First-principles data

diamond cubic silicon, S_Si defect, charge +1, spin 1/2, about C3v symmetry, nucleus: Si with 4 Si at 2.35 to 2.37 Å, 3.76 Å from the atom with the most spin, mean of 6 alike | DD-PBE0 on HSE06 geometries | net spin on the atom (in its Voronoi cell): 0.009 electrons